In₂Al₃P₂Sb₃ (R3m) by DFT (r2SCAN) (remark: without LO-TO splitting) → maximum zone-center phonon frequency (no LO-TO splitting) 429 cm^-1
yttrium zinc germanide (YZn₂Ge₂) (P-3m1) by DFT-PBEsol → volume 19.6 A^3/atom